Calculated properties

According to LAK, BaLiBiTe$_3$ (space group No. 11) has a theoretical E$_{gap}$ of 1.6 eV.
At the HSE06 level, MnAu$_2$Ag$_6$ (space group No. 12) shows a theoretical E$_{gap}$ of 0.0 eV.
According to PBEsol, the HfZr$_5$In$_4$ (110) surface (space group No. 123) (t$_{film}$ = 8.8 Å) has a theoretical E$_{gap}$ of 0.0 eV.
At the r²SCAN level, the Al$_3$BP$_3$As (010) surface (space group No. 25) (t$_{film}$ = 9.3 Å) shows a theoretical E$_{gap}$ of 0.3 eV.